DFT results

ωB97M-V//ωB97X-D3(BJ) gives gaseous AlH(NEtMe2) (name: (ethyldimethylamine)hydridoaluminium) (remark: more diffuse functions might bind the anion more; the ion is at best metastable) an Al 3p character of the added electron's orbital in the dissociated anion of 98 % and an RMS orbital radius r_rms of the additional electron in the fragmented negative ion of 3.0 Å.